Simulation summary

* AgAuCuIn [Pmm2]: GGA-PBEsol lattice parameter a 4.535 Å, lattice constant b 5.912 Å, unit cell dimension c 4.954 Å, density 12.09 g cm⁻³, mean nearest-neighbour (NN) spacing 2.797 Å